First-principles data

formula	space group	system	theory	theoretical electronic band gap [eV]
Ca₂OsO₆	P3̄, #147	-	r2SCAN+D3(BJ)-ATM	1.3
CsCl₃	R3̄m, #166	-	LDA	2.4
Cd2Zn4S3Se3	P3m1	+1% biaxial strain in the (10-10) plane, other dimensions held	DD-RSH-CAM	2.1
MgPbC4N4S4	I-4	-	GW (G₀W₀@HSE06)	4.0
LiScNiSi	F4̄3m, #216	(001) in-plane biaxial strain of -1.2%	Hartree-Fock	3.6
Ta₂PtAg₃	R3̄m, #166	-	HSEsol	0.0
ordered Mg₀.₈Zn₀.₂O	I4/mmm, #139	under 6 GPa pressure	DD-r2SCANH	6.5
TiGeO₄	I4̄m2, #119	(001) in-plane biaxial strain of +1%	HSE06	4.0
Na₂SnTeO₆	R3, #146	under uniaxial strain of +2% in the [0001] direction, other dimensions fixed	DD-RSH-CAM	6.6
K2Ca2BiAs	P4mm	-0.75% biaxial strain in the (001) plane	DD-r2SCANH	2.2
GaAl2P2As	P3m1	+2.25% biaxial strain in the (0001) plane, other dimensions held	HSE06	2.1
Ca₂Zn₄B₄ON	Cmmm, #65	in the unit cell of Ca₂Co₄B₄ON	HSE06	0.0